alpha-cristobalite SiO₂ (101) surface carrying 4.9 × 10¹⁴ single silanols/cm², band of the torsion of OH bonded to Si (one mode per cell) at the reacting site after the step Hf-O-H* + SiMe3(NMe2) → Hf-O-SiMe3* + HNMe2 (earlier: HfCl4 binds at O-H and loses Cl as HCl, then H2O replaces the grafted group's Cl with OH, releasing HCl (three times)), 1.6 nm² cell | r2SCAN+rVV10 (remark: the product may have lower forms) | share of the named motion in the band: 62 %